DFT results

We ran HSE06 on the (100) surface plane of triclinic H₂InPO₅ [P1̄, no. 2] (10.4 Å film) and found that its computed Eg^dir is 3.588 eV.
When the (11-20) surface of ScAl2 [P6/mmm] (11.1 Å film) is calculated with mBEEF, the computed bandgap energy is 0.00 eV. Measurements on bulk ScAl2 (C15 (Cu2Mg type), Fd-3m) find a band gap of 0 eV (a metal, no gap).
We ran PBEsol on the (010) surface plane of orthorhombic Ti₂ZnGe₃ [Amm2, no. 38] (5.5 Å film) (remark: doubtful: the cells may differ in a second way, such as a distortion that only some of them made, so their differences needn't come from the stated change) and found that its work function is 4.49 eV.
We ran MS1 on a slab model of the (112̄0) surface of SrPtAs (about 11 Å thick (on the ordered crystal's own axes), with Na for the outermost Sr) and found that its work function is 4.25 eV.
We ran optPBE-vdW on the (100) surface plane of tetragonal SrRh₂Sn₂ [P4/nmm, no. 129] (9.0 Å film) and found that its DOS within ~0.2 eV of EF is 0.630 states/eV per atom.
When scandium incorporated on the calcium sublattice (Sc_Ca) (12-fold site) in trigonal Ca₃Pd₉B₂Ge [P3̄, no. 147] (1 in 9) is calculated with SOGGA (remark: doubtful: it includes the strain energy of another functional's geometry), the substitution energy E_sub is -0.94 eV.
We ran MACE-MPA-0 (machine-learned potential) on orthorhombic CdZn₂HgSTe₃ [Amm2, no. 38] and found that its average volume per atom is 30.4 Å³/atom.
We ran PBEsol on the (010) surface plane of monoclinic Mg₂La₃In₄ [C2/m, no. 12] (9.9 Å film) and found that its surface energy σ is 0.98 J/m2.
We ran HSE06 on Ba4Cu4Co2O4SeS3 [Amm2] and found that its total magnetic moment per atom is 0.33 Bohr magnetons per atom.
When monoclinic CaAlSiN₃ [P2₁, no. 4] is calculated with HSE06, the average volume per atom is 11.7 Å³/atom.
When CaLa2Ni2 [Cmmm] is calculated with MACE-MPA-0 (machine-learned potential) (remark: without LO-TO splitting), the maximum zone-center phonon frequency (no LO-TO splitting) is 117 cm⁻¹.
We ran HSE06 on P substituting for C (3-fold site) in Y2Cr2C3 [C2/m] (1 in 12) and found that its substitution energy E_sub is -0.77 eV.